DFT results

With r2SCAN+rVV10, we obtain for rhombohedral CaPbTe₂ (R-3m, #166) a D_calc of 6.23 g cm⁻³, a formation energy ΔEcp relative to the most competing phases of 25 meV atom⁻¹ and a crystal binding energy relative to isolated atoms of 3.75 eV per atom. With r2SCAN, we obtain for monoclinic La₂HfZrTa₂O₁₂ (Pc, #7) a cell volume per atom of 13.4 Å³/atom. With r2SCAN+rVV10, we obtain for rhombohedral BSe (R3m, #160) a cell volume per atom of 16.3 Å³/atom. Calculations on tetragonal Y₃Nb₆C₄Te₃ (P4/mmm, #123) (without spin polarization) with r2SCAN+rVV10 yield an E_form of -0.81 eV per atom. With r2SCAN, we obtain for rhombohedral Rh₇AsP₃ (R3m, #160) an E_form of -0.73 eV per atom. With r2SCAN, we obtain for trigonal Li₃AgAu₂Ga₆O₁₂ (P-31m, #162) a net magnetization of 0.00 μ_B/atom. With HSE06, we obtain for orthorhombic Cs₃Li₂GeAsP₂ (C222, #21) a calculated band gap of 1.18 eV. With r2SCAN+rVV10, we obtain for hexagonal TlSnNb₂S₄ (P-6m2, #187) a bulk modulus of 79 GPa. With DD-RSH-CAM with spin-orbit coupling, we obtain for orthorhombic LiBiS₂ (Cmme, #67) a calculated DD-RSH-CAM direct–fundamental gap difference Eg,dir − Eg of 0.06 eV. With r2SCAN, we obtain for zuktamrurite (FeP₂) an E_form of -0.43 eV per atom. In experiments on it, the formation enthalpy is -46 kcal/mol (298 K). Calculations on orthorhombic BaCe₄O₆ (Cmcm, #63) with r2SCAN yield an E_form of -3.26 eV per atom. With r2SCAN+rVV10, we obtain for P15S2 (P-1) a D_calc of 2.54 g cm⁻³, a formation energy ΔEcp relative to the most competing phases of 18 meV atom⁻¹ and a crystal binding energy relative to isolated atoms of 3.52 eV per atom. With r2SCAN, we obtain for nickeline (NiAs) (P6₃/mmc, #194) a D_calc of 7.87 g cm⁻³, a formation energy ΔEcp relative to the most competing phases of 8 meV atom⁻¹, a crystal binding energy relative to isolated atoms of 4.05 eV per atom and a density of states at the Fermi level of 0.46 per eV per atom. As measured, it has a density of 7.776 g/cm³ (niccolite, 298 K, X-ray diffraction). Calculations on monoclinic Sr₂SnSe₃ (C2/c, #15) with r2SCAN yield a net magnetization of 0.00 μ_B/atom. Calculations on tetragonal Ir₂GaAl(111) surface (P4/mmm, #123) (sites: 2) with the study of adsorption in the RPA (on RPBE's orbitals and structures) yield a RPA site-preference energy of CO (top minus best other site) of -0.59 eV. With r2SCAN, we obtain for Ta2Co2AlSb (I-42d) a G-modulus of 106 GPa and a tensile modulus of 261 GPa.